Computed values

- AlB2-type titanium diboride: RPBE c-axis resistivity–mean free path product 27.71 10⁻¹⁶ Ω m²
- BaNi2P2 (space group I4/mmm): DFT-r2SCAN c-axis resistivity–mean free path product 24.77 10⁻¹⁶ Ω m²